{"compound": "C diffusion along the coincidence interface of Ru(0001) with N-terminated wurtzite AlN(000-1)", "system": "4:3 heterointerface supercell, azimuthal angle 30°, misfit strain of 0.5% and 0.5% accommodated in AlN", "method": "DFT-PBEsol", "remark": "the same calculation in r2SCAN missed its lab check; an idealized interface", "segregation energy, E_seg, with respect to the most stable bulk site in Ru (negative for attraction) [eV]": -0.60}
{"compound": "interfacial diffusion of Pd at the Ru(0001)/TiN(111) coincidence interface with Ti-terminated TiN", "system": "16:13 heterointerface supercell, azimuthal angle 13.9°, misfit strain of 0.3% and 0.3% accommodated in TiN", "method": "RPBE", "remark": "the same calculation in r2SCAN missed its lab check; an idealized interface", "segregation energy, E_seg, with respect to the most stable bulk site in Ru (negative for attraction) [eV]": -0.57}
{"compound": "C diffusion along the Σ7 (0001) twist grain boundary in hcp Ru", "method": "DFT-PBEsol", "remark": "the same calculation in r2SCAN missed its lab check", "segregation energy, E_seg, with respect to the most stable bulk site in Ru (negative for attraction) [eV]": -1.35}